Computed values

monoclinic Ga₂O₃, beryllium-lithium pair (Be_Ga–Liᵢ), charge +1, spin 1/2, on the Ga site with 4 O at a mean 1.84 Å, about Cs symmetry, nucleus: Li with 4 O at 1.78 to 1.97 Å, 1 Be at 2.34 Å and 1 Ga at 2.36 Å, part of the defect, 1.97 Å from the atom with the most spin; PBEsol on HSE06 geometries; a_iso(⁷Li): -1.00 MHz; lithium-7 axial hyperfine parameter (A∥ − a_iso)/2: 1.97 MHz; ⁷Li quadrupole coupling constant (QCC): -0.15 MHz; N↑ − N↓ in the atom's Voronoi cell: -0.001 electrons